Computed values

When a H atom occupying a F lattice site in silver subfluoride (Ag2F) in No. 164 (with 25% hydrogen) is calculated with DFT-r2SCAN, the a is 2.985 Å, the c is 5.710 Å, the average distance from the dopant site to its 6 nearest neighbors is 2.433 Å and the volume change per atom is -0.893 %. When NbZr2VO8 in No. 82 is calculated with DFT-r2SCAN, the largest atomic spin magnetic moment is 1.489 Bohr magnetons. When a 2D form of BiSnSbTe4 in No. 160 (number of layers: 1) is calculated with DFT (LDA), the EA is 4.45 eV. When a (11-20)-oriented surface of ordered InP0.5Sb0.5 in No. 160 (film thickness 4.4 Å) is calculated with SevenNet-0 (machine-learned potential), the surface energy is 0.30 J m⁻². We ran DFT (LDA) on a (001)-oriented surface of ordered Ge0.4Si0.6 in No. 12 (hydrogen-terminated film, 5.3 Å thick) and found that its E_vac − E_VBM is 5.39 eV. When a (100)-oriented surface of AuZr2 in No. 139 (film thickness 8.3 Å) is calculated with DFT (LDA) (remark: doubtful: it includes the strain energy of another functional's geometry), the surface energy is 2.06 J m⁻². We ran DFT (LDA) on a 2D form of Bi2Te2Se in No. 160 (number of layers: 1) (remark: doubtful) and found that its EA is 4.99 eV. When a C atom occupying a N lattice site in α-LiH2N (with 25% carbon) is calculated with DFT-r2SCAN, the a is 5.001 Å, the c is 10.34 Å, the average distance from the dopant site to its 2 nearest neighbors is 1.108 Å and the volume change per atom is 4.853 %. We ran DFT-PBE on a Zn atom occupying a Ga lattice site in ordered Ga0.4Al0.6 in No. 12 (1 of 12 replaced) and found that its substitutional energy is 0.07 eV. When a (100)-oriented surface of CsCNS in No. 62 (film thickness 4.0 Å) is calculated with PBE0@PBE, the computed smallest direct gap is 5.905 eV. When Pd2Au3Cu2Si3 in P2/m is calculated with DFT-PBEsol, the E_f is -0.16 eV atom⁻¹. We ran DFT-PBE on a Ga atom occupying a Sn lattice site (site 1 of 2) in a sheet of Sn3Se2S4 (1 of 12 replaced) and found that its a is 6.449 Å, its lattice parameter b is 11.24 Å, its out-of-plane distance between the outermost atoms is 3.303 Å, its average distance from the dopant site to its 6 nearest neighbors is 2.565 Å and its per-atom area change ΔA/A0 is -1.151 %. We ran PBE+D3 on ordered Mg0.5Zn0.5Te in No. 156 and found that its mean atomic volume is 31.5 Å^3/atom. We ran DFT (LDA) on a 2D form of ordered Sc2Se1.5Te1.5 in No. 10 (number of layers: 1) and found that its computed smallest direct gap is 0.494 eV. We ran PET-OMat-S (machine-learned potential) on a neutral Bi vacancy in BiF5 in I4/m (24-atom cell, Bi-rich) (remark: doubtful: it includes the strain energy of another functional's geometry) and found that its energy of formation is 11.28 eV. When ordered ZnS0.5Te0.5 in No. 156 is calculated with Stillinger-Weber (force field), the mean atomic volume is 24.3 Å^3/atom.